Calculated properties

crystal	space group	case	theory	remark	total magnetic moment per atom [Bohr magnetons per atom]
Mn3Co3Pt2	P4mm	-	DFT (PBEsol)	not the ground state	2.03
tetragonal calcium ruthenium trioxide	I4/mcm, #140	cell parameters taken from SrRuO3	WC	-	0.32
orthorhombic CoFe2Mn	Cmmm, #65	-	SCAN	-	1.85
VPtSi	F-43m	on the lattice of VCoSi	DFT (PBEsol)	-	0.18